Compound; Symmetry; System; Theory; Remark; Result
P2PtSc6Se3; P-1, no. 2; neutral platinum-on-phosphorus antisite defect, 36 atoms per supercell; GGA-PBEsol; -; density of states within about 0.4 eV of the Fermi level 0.500 states/eV per atom
CaFHO(100) surface; Pmn21, no. 31; 10.6 Å thick film; HLE16; -; ionization potential 7.2 eV
Zn2Mo3O8; P63mc; Cr substituting for Zn (4-fold site), 1 in 4; r2SCAN+rVV10; doubtful: this method may have relaxed the cell to another structure than the given one; substitution energy 0.2 eV
AuGa3Hf3(001) surface; C2/m, no. 12; 12.5 Å thick film; r²SCAN; -; work function 4.2 eV
ScCu2Si2; I4/mmm; neutral Cu vacancy, 25-atom cell, from the pure elements; r²SCAN; -; formation energy 1.0 eV
MgAu5Al; P4/mmm; Cu substituting for Au (12-fold site), 1 in 20; r²SCAN; -; substitution energy 0.4 eV
orthorhombic ZnSnN2; Pna21; (010) surface, 10.1 Å film; HSE12s; -; theoretical band gap 1.6 eV
Ag2Sc2Se3Sr2Te3; Amm2, no. 38; -; r²SCAN; -; mean distance from Se to its 3 nearest neighbours 2.715 Å
Au2La8Pt(110) surface; C2/m, no. 12; 15.0 Å thick film; HSE; -; work function 2.7 eV
AuInMg; F-43m, no. 216; tin at the indium position, 1 in every 16 substituted; HSE; doubtful; substitution energy -0.2 eV
AuSiY(11-20) surface; P-6m2, no. 187; 6.4 Å thick film; r²SCAN; -; density of states within about 0.2 eV of the Fermi level 0.502 states/eV per atom
MgS2TeZn2(100) surface; Imm2, no. 44; 10.0 Å thick film; r²SCAN; -; electron affinity 3.3 eV
La2Ni3Si2; -; (001) slab, thickness t ≈ 12 Å (ordered-cell indices), Pd substitution at the outermost Ni sites; HSE; -; work function 3.8 eV
Cu2FeGaS4; C2, no. 5; -; SCAN+rVV10; -; net magnetic moment 0.6 μB per atom
Ni2RuW; I-4m2, no. 119; iron at the ruthenium position, 1 in every 8 substituted; GGA-PBEsol; -; "density of states within about 0.4 eV of the Fermi level 1.009 states/eV per atom; spin polarisation near the Fermi level -2.18 %; net spin moment of the cell 0.509 μB; largest spin moment on one atom 0.649 μB"
CaO5Sn2; Cmcm, no. 63; neutral missing tin atom, 48 atoms per supercell; DD-r2SCANH; -; "theoretical widest gap near the Fermi level 4.129 eV; theoretical gap between filled and empty levels 4.129 eV; net spin moment of the cell 2 μB; largest spin moment on one atom 0.828 μB"